DFT results

1. Ge2Si2C (space group R3m), -1.2% biaxial strain in the (0001) plane: DFT (LDA) average volume per atom 15.9 A^3/atom
2. rhombohedral Al1 Ga3 P2 Sb2 (space group R3m), -2.4% uniaxial strain along [11-20]: DFT-r2SCAN elastic strain energy 4.204 meV/atom, axial stress under uniaxial loading (tensile positive) -2.438 GPa
3. monoclinic Ca1 Cl1 O2 Sb1 (space group P2_1/m), +2% biaxial strain in the (001) plane: DFT-r2SCAN average volume per atom 19.6 A^3/atom
4. TiPtNiAl (space group F-43m): DFT-HSE06 E_form -0.90 eV per atom
5. cubic Cr3 Ge1 (space group Pm-3n), -2% biaxial strain in the (001) plane: DFT-r2SCAN min. optical phonon freq. at Γ (imag. as negative) 158.4 cm-1
6. cubic Mg1 Te1 (space group F-43m): PET-MAD-S 1.6 (machine-learned potential) mean phonon thermal conductivity κph at a temperature of 300 K 17.11 W/(m K), isotopically pure lattice thermal conductivity κ_pure at 300 K, averaged over x, y and z 17.98 W/(m K)
7. rhombohedral Sn1 V1 (space group R-3m): DFT (LDA) density of states within about 0.2 eV of the Fermi energy 1.301 states/eV per atom, mean Fermi speed 2.766 10⁵ m/s, energy relative to the P6/mmm phase 372.5 meV/atom
8. rhombohedral B6 V2 W1 (space group R-3m): rSCAN density of states within about 0.2 eV of the Fermi energy 0.425 states/eV per atom
9. orthorhombic Ca1 Mg1 O2 (space group Pmmn), +1.6% biaxial strain in the (001) plane: DFT-r2SCAN (remark: without LO-TO splitting) highest phonon wavenumber at q = 0 (without LO–TO splitting) 537 cm-1
10. Cd2Zn5Te7 (space group R3m): HSE12s computed minimum direct band gap 1.895 eV
11. trigonal O6 Sb1 Te1 Tl1 (space group P312): DFT-PBEsol min. optical phonon freq. at Γ (imag. as negative) 47.68 cm-1
12. cubic K1 Na3 S4 Ti1 (space group P-43m): DFT (LDA) average volume per atom 29.5 A^3/atom